missing O atom with 2 F atoms added, near the boundary of monoclinic HfO₂(001) on amorphous SiO₂, 1.5 Å from interface 1 in m-HfO₂ / HISS (remark: one site in one model; the same calculation in HSE06 missed its lab check) / Fermi level above the monoclinic HfO₂ VBM at which charge states 0 and -1 have equal formation energy 6.30 eV